Calculated properties

At the DFT-HSE06 level, O hopping along Ge(for Si⁴⁺)-BH(for O)-Si⁴⁺ in amorphous SiO2, model C (across 46: Si-O-Si 162°) at +2.0% strain (remark: the structure didn't stay intact) shows a formation energy E_f relative to the atom in bulk crystalline Si of 0.274 eV and an energy difference for the hop (final minus initial) of -1.61 eV.
At the BEEF-vdW (Quantum ESPRESSO) level, O2 on Au(111), bare shows an O₂ dissociation barrier of 1.4 eV, a dissociative chemisorption energy ΔE_diss of O₂ of -0.0279 eV and a work function before O₂ adsorption of 5.50 eV.
According to PET-MAD (a learned potential), a Σ5(310) grain boundary in Rh with B in hole 1 has a segregation energy per defect of -1.10 eV, a grain boundary energy of 0.583 J/m² and a volume expansion per unit boundary area of 0.495 angstrom.
At the PET-MAD (a learned potential, unrelaxed) level, In for Si in the film (site 2, with 1 Ge and 3 Si as neighbours) at a contact of amorphous Ti0.50(Si,Ge)0.50 on Si0.5Ge0.5, sample 7 shows an energy change on segregation from the bulk of -0.0409 eV.
According to CCSD(T) at the basis limit, CH3F exchanging with F2Si in an F-capped Si2O2 ring has a reaction barrier of 1.948 eV and a ΔE_rxn of -1.958 eV.
At the DFT-r2SCAN level, form 2 of the Σ5(100) twist GB in Cu with one tight lattice site vacant in a cell enlarged 2-fold shows a segregation energy per defect of -0.277 eV, a grain boundary energy of 1.26 J/m² and a volume expansion per unit boundary area of 0.552 angstrom.
According to PET-MAD (a learned potential), a Σ9(221) copper bicrystal with a substitutional sulfur impurity at the small-volume boundary site has a segregation energy per defect of -0.242 eV and a volume expansion per unit boundary area of 1.03 angstrom.
At the LDA (CP2K, on a learned potential's structure) level, a (31-40) grain boundary in Ru with its tight atom taken out shows a resistance-area product of 0.7984 fΩ m².